DFT results

When Ti2TaVGe2 in P-4m2, No. 115 is calculated with DFT-HSE06, the volume is 16 A^3/atom.
We ran HISS on MgVPd2 in P4/mmm, No. 123 and found that its volume is 15 A^3/atom.
When CsRbZn2As2 in P-3m1, No. 164 is calculated with PET-OMat-S (machine-learned potential), the volume is 31 A^3/atom.
We ran SCAN+rVV10 on TiMoSi4 in P4/mmm, No. 123 and found that its volume is 14 A^3/atom.